We ran HSE06 on monoclinic MnCoO3 in C2/m and found that its theoretical least direct gap is 2.06 eV.

We ran r2SCAN on hexagonal Mn5Ge3B in P6_3/mcm and found that its elastic constant (C11) is 267 GPa, its elastic constant (C12) is 84.3 GPa, its elastic constant (C13) is 65.5 GPa, its elastic constant (C33) is 263 GPa and its elastic constant (C44) is 74.3 GPa.